1. Bi1 Cs1 N1 (0 1 0) surface (No. 12), thickness t = 8.1 Å: DFT-PBEsol (remark: doubtful: the cell, or its vacuum, may be too small for this result) surface energy per unit area 0.2 J/m2